{"compound": "bare Ru(0001)", "system": "tetrakis(dimethylamido)hafnium adsorbed on a full inhibitor layer of trimethylamine (bound by NMe3 → C3H8N* + ½ H2; 3.2 per nm²), 1.57 nm² cell", "method": "rev-vdW-DF2//r²SCAN+rVV10", "remark": "not checked against measurements", "molecular E_ads, negative for exothermic adsorption [eV]": -0.68}
{"compound": "amorphous SiO2 with 4.1 OH per nm²", "system": "bis(cyclopentadienyl)cobalt adsorbed on a full inhibitor layer of bis(dimethylamino)dimethylsilane (bound by SiMe2(NMe2)2 + H* → SiC4H12N* + C2H7N; 2.1 per nm²), 1.45 nm² cell", "method": "HSE06-D3(BJ)//r²SCAN+rVV10", "remark": "not checked against measurements; one patch of a glass that a learned potential made; the slab has a lower form", "molecular E_ads, negative for exothermic adsorption [eV]": -0.76}
{"compound": "pristine W(110)", "system": "(cyclopentadienyl)trimethoxohafnium adsorbed on a full inhibitor layer of (dimethylamino)trimethylsilane (bound by SiMe3(NMe2) → SiC5H14N* + ½ H2; 2.0 per nm²), supercell area of 1.48 nm²", "method": "optB88-vdW//r²SCAN+rVV10", "remark": "not checked against measurements", "molecular E_ads, negative for exothermic adsorption [eV]": -0.91}
{"compound": "a-Si₃N₄ slab terminated by NH₂ (4.3 nm⁻²) and NH (4.3 nm⁻²)", "system": "tricarbonyl(2,3-dimethylbutadiene)ruthenium adsorbed on a full inhibitor layer of butanal (bound by butanal → C4H8O*; 0.9 per nm²), supercell area of 1.16 nm²", "method": "HSE06-D3(BJ)//r²SCAN+rVV10", "remark": "not checked against measurements; one patch of a glass that a learned potential made; the slab has a lower form", "molecular E_ads, negative for exothermic adsorption [eV]": -0.87}
{"compound": "pristine Mo(110)", "system": "diethyl sulfide adsorbed, supercell area of 1.12 nm²", "method": "optB88-vdW//r²SCAN+rVV10", "remark": "not checked against measurements", "molecular E_ads, negative for exothermic adsorption [eV]": -2.10}
{"compound": "a-Al₂O₃ with an OH site density of 7.2 sites/nm²", "system": "Mo(CO)6 adsorbed on a full inhibitor layer of (dimethylamino)trimethylsilane (bound by SiMe3(NMe2) + H* → SiC3H9* + C2H7N; 2.7 per nm²), supercell area of 1.11 nm²", "method": "ωB97M-V//r²SCAN+rVV10", "remark": "not checked against measurements; one patch of a glass that a learned potential made; the slab has a lower form", "molecular E_ads, negative for exothermic adsorption [eV]": -0.67}
{"compound": "TiN(111) covered by a complete O layer continuing the N sublattice, with H on one third of the O atoms", "system": "trichloro(cyclopentadienyl)hafnium adsorbed, supercell area of 0.93 nm²", "method": "rev-vdW-DF2//r²SCAN+rVV10", "remark": "not checked against measurements", "molecular E_ads, negative for exothermic adsorption [eV]": -0.82}